First-principles data

Task: estimate the DFT (r2SCAN) result for interstitial nitrogen at the Σ3 (111)[1-10] symmetric tilt grain boundary in RuAl with the CsCl structure (areal solute density 1.62 atoms/nm²) (remark: not checked against measurements; the solute's site lies off the boundary plane).
Answer: E_seg at the most stable site vs. the same site type in bulk RuAl (negative if bound) 0.24 eV